rhodium monoboride (P6$_{3}$/mmc), (10$\bar{1}$0)-oriented surface, 5.8 Å thick film
functional: PET-OMAD-S (machine-learned potential)
E$_{surf}$: 2.65 J m⁻²

ScAg2Sb (P4/mmm)
functional: r2SCAN
lattice parameter a: 4.106 Å
lattice parameter c: 4.808 Å